{"compound": "In8SbPAs6", "space_group": "Cm", "method": "PET-MAD-S 1.6 (machine-learned potential)", "modulus of rigidity (Hill average) [GPa]": 23.67, "polycrystalline Young's modulus (Hill) [GPa]": 62.05, "frequency of the highest optical mode at Γ in the computed cell [cm⁻¹]": 292.9, "In4PAs3–In4SbAs3 mixing energy (Cm endmembers as reference) [meV/atom]": 4.846, "Hill-averaged Poisson ratio": 0.311, "empirical Vickers hardness estimate [GPa]": 3.574}
{"compound": "SrAlGeH", "space_group": "No. 156", "system": "(11-20) face, 4.2-Å-thick slab", "method": "PBE", "remark": "doubtful: it includes the strain energy of another functional's geometry", "γ_surf [J/m^2]": 0.80}
{"compound": "γ-TiAl", "space_group": "P4/mmm", "system": "B substituting for Al, 6.25% B", "method": "PBE", "density of states within about 0.4 eV of the Fermi energy [states/eV per atom]": 0.837}
{"compound": "YCo4B", "space_group": "No. 191", "method": "PBEsol", "formation energy [eV per atom]": -0.33}